Calculations on the point defect Hg(Ga) in gallium nitride (net magnetization 1 μB (q = 0), 0 μB (q = -1)) with HSE06 (remark: such values missed their lab check) yield a 0 K emission peak width (FWHM) for capture of a CBM electron by the 0 charge state of 0.35 eV. With HSE06, we obtain for the V(Si)-Ge(Si) associate in silicon (spin magnetic moments of 0 and 1 μB in charge states 0 and -1, respectively, metastable in charge state -1) (remark: the spin is unsure; such values missed their lab check) a 0 K emission peak width (FWHM) for capture of a CBM electron by the 0 charge state of 0.12 eV and a luminescence band width at 0 K for capture of a hole by the defect with charge -1 of 0.11 eV.